Simulation summary

Calculations on ordered Hg₀.₅Cd₀.₅S (Cm) (cell parameters taken from HgZnS₂) with DD-RSH-CAM (remark: doubtful: a control may not isolate what it is meant to, or may not be quite as described) yield a calculated smallest direct gap of 1.880 eV.